Calculated properties

Crystal	Symmetry	Functional	Enthalpy of formation [eV atom⁻¹]
HfTa2Bi	Cmcm	r2SCAN	-0.03
monoclinic Be₁₂AlB₆	C2/m	r2SCAN	0.04